Q: What does r2SCAN+rVV10 give for indium gold oxide (InAuO) (P4/mmm) (remark: doubtful: it relaxed to a cell whose proportions differ from the given one's by over 8%)?
A: The second-order elastic constant C44 is -9.76 GPa.

Q: What does SevenNet-0 (machine-learned potential) give for InAlO3 (R3m) (on the lattice of GaAlO3)?
A: The second-order elastic constant C44 is 109.9 GPa, the Hill-averaged Poisson ratio is 0.387, the longitudinal acoustic velocity (polycrystalline average) is 7.970 km/s, the S-wave velocity of the polycrystalline material is 3.423 km/s and the Debye temperature from elastic constants is 536.9 K.

Task: estimate the DFT (PBEsol) result for In3PAsSb (P3m1).
Answer: second-order elastic constant C44 21.73 GPa

Task: estimate the MACE-MPA-0 (machine-learned potential) result for yttrium scandium aluminum nitride (YSc2AlN4) (R-3m).
Answer: second-order elastic constant C44 123.4 GPa, Hill-averaged Poisson ratio 0.236, longitudinal acoustic velocity (polycrystalline average) 8.605 km/s, S-wave velocity of the polycrystalline material 5.055 km/s and Debye temperature from elastic constants 737.8 K

Task: estimate the MACE-MPA-0 (machine-learned potential) result for ZnB2ZrO6 (R-3).
Answer: second-order elastic constant C44 47.11 GPa, Hill-averaged Poisson ratio 0.305, longitudinal acoustic velocity (polycrystalline average) 7.035 km/s, S-wave velocity of the polycrystalline material 3.725 km/s and Debye temperature from elastic constants 568.8 K

Q: What does MACE-MPA-0 (machine-learned potential) give for intermetallic Mn5Pd (P-3m1)?
A: The second-order elastic constant C44 is 16.06 GPa and the Hill-averaged Poisson ratio is 0.333.

Task: estimate the DFT (PBEsol) result for intermetallic Li2PtGa (F-43m).
Answer: second-order elastic constant C44 65.08 GPa and Hill-averaged Poisson ratio 0.327

Q: What does SevenNet-0 (machine-learned potential) give for intermetallic TiTaHfCo9 (P4mm)?
A: The second-order elastic constant C44 is 77.41 GPa, the Hill-averaged Poisson ratio is 0.368, the longitudinal acoustic velocity (polycrystalline average) is 4.824 km/s, the S-wave velocity of the polycrystalline material is 2.204 km/s and the Debye temperature from elastic constants is 321.5 K.

Q: What does PET-OMat-S (machine-learned potential) give for Ga2PAs (R3m) (on the lattice of In2PAs)?
A: The second-order elastic constant C44 is 28.85 GPa, the Hill-averaged Poisson ratio is -0.050, the longitudinal acoustic velocity (polycrystalline average) is 3.955 km/s, the S-wave velocity of the polycrystalline material is 2.862 km/s and the Debye temperature from elastic constants is 303.1 K.

Task: estimate the MS2 result for Mo (Im-3m).
Answer: second-order elastic constant C44 115.3 GPa, Hill-averaged Poisson ratio 0.293, longitudinal acoustic velocity (polycrystalline average) 6.677 km/s, S-wave velocity of the polycrystalline material 3.612 km/s and Debye temperature from elastic constants 480.7 K
Measurements on it find a C44 of 110 GPa (single crystal, 293 K, ultrasonic), a Poisson's ratio of 0.31 (293 K), a longitudinal speed of sound of 6475 m/s (293 K), a transverse speed of sound of 3505 m/s (293 K) and a Debye temperature of 460 K (bcc).

Task: estimate the PET-MAD-S 1.6 (machine-learned potential) result for lutetium gallium aluminum sulfide (LuGaAl2S6) (R3).
Answer: second-order elastic constant C44 34.88 GPa, Hill-averaged Poisson ratio 0.334, longitudinal acoustic velocity (polycrystalline average) 5.638 km/s, S-wave velocity of the polycrystalline material 2.815 km/s and Debye temperature from elastic constants 351.9 K

Task: estimate the MACE-MPA-0+D3(BJ) (machine-learned potential) result for MgGeN2 (magnesium germanium nitride) (P3m1).
Answer: second-order elastic constant C44 51.95 GPa